Computed values

RuNaRb2Br6 (space group No. 14) | hybrid DFT (HSE06) | calculated min. direct gap: 1.94 eV
Zn2MgTe2Se (space group No. 156) | hybrid DFT (HSE06) | calculated min. direct gap: 2.35 eV
BeRb2SiTe2Se2 (space group No. 9) | hybrid DFT (HSE06) | calculated min. direct gap: 2.48 eV
KGaTiO4 (space group I-4) | hybrid DFT (HSE06) | calculated min. direct gap: 6.09 eV | calculated fundamental gap including spin–orbit effects: 6.09 eV
CdKAs (space group No. 62) | r2SCAN+rVV10 | calculated min. direct gap: 0.20 eV
In2CdSiP4 (space group No. 31) | hybrid DFT (HSE06) | calculated min. direct gap: 2.14 eV | ρ_calc: 4.37 g/cm³
BiGaO3 (space group Ia-3) | hybrid DFT (HSE06) | calculated min. direct gap: 3.77 eV
Y2Ti(AsF6)4F6 (space group C2/m) | DFT (r2SCAN) | calculated min. direct gap: 4.89 eV
U3V2O23Se3 (space group No. 5) | hybrid DFT (HSE06) | calculated min. direct gap: 3.65 eV | calculated fundamental gap including spin–orbit effects: 3.60 eV
CdAg2GeTe2Se2 (space group No. 5) | hybrid DFT (HSE06) | calculated min. direct gap: 0.79 eV
GaTeI (space group No. 62) | hybrid DFT (HSE06) | calculated min. direct gap: 2.40 eV
Ta2AgLaO7 (space group No. 74) | hybrid DFT (HSE06) | calculated min. direct gap: 3.25 eV
CO4SF2 (space group No. 101) | hybrid DFT (HSE06) | calculated min. direct gap: 8.17 eV
OsTeS (space group No. 198) | hybrid DFT (HSE06) | calculated min. direct gap: 1.10 eV
Sn3ZrO8 (space group No. 31) | hybrid DFT (HSE06) | calculated min. direct gap: 3.15 eV
C3O6BCl3 (space group No. 146) | hybrid DFT (HSE06) | calculated min. direct gap: 6.39 eV